DFT results

Al0.75Sc0.25N (wurtzite, anion-site occupancy: C 4.17%, O 4.17%), zero stress, one Al36Sc12C2N44O2 special quasirandom structure (SQS) by DFT-HSE06 → static dielectric tensor component ε11 = ε22 at constant strain (3 ∥ c) 8.97, static dielectric constant parallel to c at constant strain, ε∥^S 14.03
Ca and Ti co-doped wurtzite AlN (8.33% and 8.33% of cation sites, respectively), (0001) film, biaxial strain ε = -1%, one quasi-random cation arrangement in an Al40Ca4Ti4N48 cell by DFT-r2SCAN (remark: not checked against measurements) → static dielectric tensor component ε11 = ε22 at constant strain (3 ∥ c) 8.88, static dielectric constant parallel to c at constant strain, ε∥^S 11.16
wurtzite Al0.67Sc0.33N with Mg on 4.17% of the cation sites and Hf on 4.17% of the cation sites, stress-free, one quasi-random Al28Sc16Hf2Mg2N48 cell by DFT-HSE06 → static dielectric tensor component ε11 = ε22 at constant strain (3 ∥ c) 9.40, static dielectric constant parallel to c at constant strain, ε∥^S 13.44
germanium-doped wurtzite Al0.75Sc0.25N (6.25% of the cation sites) with 2.08% compensating cation vacancies, zero stress, one Al32Sc12Ge3N48 special quasirandom structure (SQS) by DFT-r2SCAN → static dielectric tensor component ε11 = ε22 at constant strain (3 ∥ c) 9.35, static dielectric constant parallel to c at constant strain, ε∥^S 12.20
Mg and Ta co-doped wurtzite AlN (4.17% and 2.08% of cation sites, respectively), zero stress, one Al45Mg2TaN48 special quasirandom structure (SQS) by DFT-PBEsol → static dielectric tensor component ε11 = ε22 at constant strain (3 ∥ c) 8.49, static dielectric constant parallel to c at constant strain, ε∥^S 10.30
zirconium-doped wurtzite GaN (18.8% of the cation sites) with 6.25% compensating cation vacancies, zero stress, one Ga36Zr9N48 special quasirandom structure (SQS) by DFT-PBEsol (remark: not checked against measurements) → static dielectric tensor component ε11 = ε22 at constant strain (3 ∥ c) 12.18, static dielectric constant parallel to c at constant strain, ε∥^S 19.50
wurtzite Al0.75Sc0.25N with O on 6.25% of the anion sites and compensating vacancies on 2.08% of the cation sites, (0001) film at +3% biaxial strain, one quasi-random Al35Sc12N45O3 cell by DFT-r2SCAN (remark: not checked against measurements) → static dielectric tensor component ε11 = ε22 at constant strain (3 ∥ c) 9.43, static dielectric constant parallel to c at constant strain, ε∥^S 13.04
Ca and Zr co-doped wurtzite Al0.75Sc0.25N (4.17% and 4.17% of cation sites, respectively), zero stress, one Al32Sc12Zr2Ca2N48 special quasirandom structure (SQS) by DFT-r2SCAN → static dielectric tensor component ε11 = ε22 at constant strain (3 ∥ c) 9.66, static dielectric constant parallel to c at constant strain, ε∥^S 13.08
wurtzite polymorph of Al0.67Sc0.33N with P substituting for 2.08 of every 100 anions, zero stress, one Al32Sc16PN47 special quasirandom structure (SQS) by DFT (LDA) → static dielectric tensor component ε11 = ε22 at constant strain (3 ∥ c) 10.06, static dielectric constant parallel to c at constant strain, ε∥^S 14.27
scandium-doped wurtzite GaN (41.7% of cation sites), zero stress, one Ga28Sc20N48 special quasirandom structure (SQS) by r2SCAN+rVV10 (remark: not checked against measurements) → static dielectric tensor component ε11 = ε22 at constant strain (3 ∥ c) 10.86, static dielectric constant parallel to c at constant strain, ε∥^S 13.78
Zn and Zr co-doped wurtzite AlN (16.7% and 16.7% of cation sites, respectively), zero stress, one Al32Zn8Zr8N48 special quasirandom structure (SQS) by DFT (LDA) → static dielectric tensor component ε11 = ε22 at constant strain (3 ∥ c) 10.47, static dielectric constant parallel to c at constant strain, ε∥^S 14.53
wurtzite AlN with Be on 16.7% of the cation sites and Ge on 16.7% of the cation sites, stress-free, one quasi-random Al32Be8Ge8N48 cell by DFT-HSE06 → static dielectric tensor component ε11 = ε22 at constant strain (3 ∥ c) 8.66, static dielectric constant parallel to c at constant strain, ε∥^S 9.93